DFT results

Crystal; Symmetry; Functional; Remark; Excess enthalpy over a mechanical mixture of F-43m ScNiZnAl and F-43m ScNiLiAl [meV per atom]
Al3Zn2LiNi3Sc3; Imm2; optB88-vdW; doubtful: it includes the strain energy of another functional's geometry; -5.412